DFT results

Within rev-vdW-DF2, CH3OH on the hfac-covered Rh(211) surface (1.7 hfac nm⁻²) (1.78 nm² cell, hfac: hexafluoroacetylacetonate) (remark: the layer has a lower arrangement that the search missed; the search may have missed a lower arrangement of the layer) is found to have a shortest O-Rh distance (adsorbate O, surface Rh) of 2.15 Å, a C–H bond distance in the adsorbate of 1.10 Å, a C–O bond distance in the adsorbate of 1.45 Å and an O–H bond distance in the adsorbate of 0.99 Å.